Q: What does ωB97M-V//ωB97X-D3(BJ) give for gaseous GaH3(SMe2) (name: (dimethyl sulfide)trihydridogallium) (remark: the ion is at best metastable)?
A: The gallium 4p content of the orbital containing the added electron in the fragmented negative ion is 80 %, the gallium 4s content of the orbital containing the added electron in the fragmented negative ion is 9 %, the hydrogen 1s content of the orbital containing the added electron in the fragmented negative ion is 7 % and the root-mean-square radius of the orbital occupied by the excess electron in the dissociated anion is 2.2 Å.